BiScSe3 in Pnma / HSE06 / total magnetic moment per atom 0.00 μ_B/atom
Cs16MgHg7I8Br24 in Cm / HSEsol / total magnetic moment per atom 0.00 μ_B/atom
CaGa4Ni in Cmcm, No. 63 / r²SCAN / total magnetic moment per atom 0.00 μ_B/atom
MoO48P16Sn3Zn4 in P1, No. 1 / PBE0 (remark: the magnetic order is undecided) / total magnetic moment per atom 0.06 μ_B/atom
magnesium aluminate spinel in Fd-3m, No. 227 / r2SCAN+U / total magnetic moment per atom 0.00 μ_B/atom
Ba3O9W2 in R-3c, No. 167 / r2SCAN+rVV10 / total magnetic moment per atom 0.00 μ_B/atom
GaPtZr in P-62c, No. 190 / r²SCAN / total magnetic moment per atom 0.00 μ_B/atom
Cu2GeS3TeZn in P1, No. 1 / r²SCAN / total magnetic moment per atom 0.00 μ_B/atom
Al24LaN32Sc7 in Cmm2, No. 35 / r2SCANh / total magnetic moment per atom 0.00 μ_B/atom
As2Ge2Te5 in P-3m1, No. 164 / optB86b-vdW / total magnetic moment per atom 0.00 μ_B/atom
GeMn2Ru in I-4m2, No. 119 / r²SCAN / total magnetic moment per atom 0.01 μ_B/atom
Rb2Sn2Te3 in C2/c, No. 15 / r2SCAN+rVV10 / total magnetic moment per atom 0.00 μ_B/atom
F32Ge7Ru in I-43m, No. 217 / optB86b-vdW / total magnetic moment per atom 0.00 μ_B/atom
Pd4Sn3 in I4/mmm, No. 139 / r²SCAN / total magnetic moment per atom 0.00 μ_B/atom
TiSe3 in P21/m / r2SCAN+D4 / total magnetic moment per atom 0.00 μ_B/atom
Hf4N4Y in I4/m, No. 87 / r²SCAN / total magnetic moment per atom 0.00 μ_B/atom
GeSi2O6 in C2 / PBE0 / total magnetic moment per atom 0.00 μ_B/atom
PtSbTe in Pbca, No. 61 / r2SCAN+rVV10 / total magnetic moment per atom 0.00 μ_B/atom
Ag4BeGe2S7 in Cc, No. 9 / HSE06 / total magnetic moment per atom 0.00 μ_B/atom
Si3Ti4V in P-31m, No. 162 / r²SCAN (remark: the magnetic order is undecided) / total magnetic moment per atom 0.03 μ_B/atom
BNi2Pt in Cmcm, No. 63 / r²SCAN / total magnetic moment per atom 0.00 μ_B/atom
Pd4Ag3 in Immm / r²SCAN / total magnetic moment per atom 0.00 μ_B/atom
LuRh3B in Pm-3m / r2SCAN+rVV10 (remark: the magnetic order is undecided) / total magnetic moment per atom 0.08 μ_B/atom
HfAu2 in I4/mmm / r²SCAN (remark: the magnetic order is undecided) / total magnetic moment per atom 0.06 μ_B/atom